DFT results

TM run on Al3P2As (space group P63mc) (remark: doubtful: it includes the strain energy of another functional's geometry) finished: E_form = -0.48 eV/atom
SevenNet-0 (machine-learned potential) run on KLi2SbS4 (space group I-42m) finished: E_form = -0.87 eV/atom
vdW-DF-cx run on Ti3Ir2In3 (space group P-62m) (remark: doubtful: it includes the strain energy of another functional's geometry) finished: E_form = -0.54 eV/atom
DFT-LDA run on YNiGa2Al4 (space group P4/mmm) finished: E_form = -0.52 eV/atom
DFT-LDA run on BaMgH2O2At2 (space group Cm) finished: E_form = -1.80 eV/atom
PET-MAD-S 1.6 (machine-learned potential) run on Ga2AlAsN2 (space group P3m1) finished: E_form = -0.49 eV/atom
DFT (PBEsol) run on Ca6Mg3CdAl2 (space group I4mm) finished: E_form = -0.17 eV/atom
DFT (PBEsol) run on InGa3P3Sb (space group R3m) finished: E_form = -0.23 eV/atom
DFT (PBEsol) run on Sc4InSiC2 (space group P-6m2) finished: E_form = -0.60 eV/atom
r2SCAN meta-GGA run on Ga2AlPSb2 (space group Imm2) finished: E_form = -0.31 eV/atom
vdW-DF2 run on Li4CaN2 (space group I41/amd) finished: E_form = -0.75 eV/atom
mBEEF run on Cs4AuI2Cl (space group P2/m) finished: E_form = -1.60 eV/atom
DFT (PBEsol) run on MgAc2O4 (space group I4/mmm) finished: E_form = -3.19 eV/atom
HSE06 hybrid DFT run on RhNiCuAl3 (space group Amm2) finished: E_form = -0.60 eV/atom
r2SCAN+D4 run on Al2S2Te (space group I41md) finished: E_form = -1.07 eV/atom
DFT (PBEsol) run on Y4LiZn (space group P4/mmm) finished: E_form = -0.06 eV/atom